HSE06-D3(BJ)//r²SCAN+rVV10 gives the reaction Si3H8(g) + H* → SiH3* + Si2H6(g) (exchange with a surface group; the molecule's Si atom gives one of its own H atoms to the leaving group, and takes the surface's) at a surface Si atom on hydrogen-covered silicon (001)-2×1 surface with its in-plane lattice parameter changed by −3.0% (2.22 nm² cell) (remark: not checked against measurements) an adsorption energy prior to reaction, negative for binding of -0.62 eV, a reaction energy from separated reactants to separated products of -0.33 eV, a pre-desorption reaction energy, from separated reactants to adsorbed products of -0.76 eV and an energy needed to release the adsorbed product into the gas phase of 0.44 eV.
r²SCAN+rVV10 gives the reaction O-SiMe2(NMe2)* + HCOOH → O-SiMe2(O2CH)* + HNMe2 (co-reactant's ligand exchange; following O-H* + SiMe2(NMe2)2 → O-SiMe2(NMe2)* + HNMe2; the grafted Si is bonded to one O of the surface) on α-cristobalite SiO₂(101) terminated by 4.9 non-geminal single silanol groups per nm² (1.63 nm² cell) (remark: not checked against measurements) an adsorption energy prior to reaction, negative for binding of -0.27 eV, a reaction energy from separated reactants to separated products of -0.46 eV, a pre-desorption reaction energy, from separated reactants to adsorbed products of -0.76 eV and an energy needed to release the adsorbed product into the gas phase of 0.30 eV.